Simulation summary

crystal; symmetry; case; functional; remark; valence band maximum below the vacuum level [eV]
orthorhombic MoSe3TeW; Pmc21; two-dimensional structure, layer count 2; HSE06@PBE; doubtful; 5.38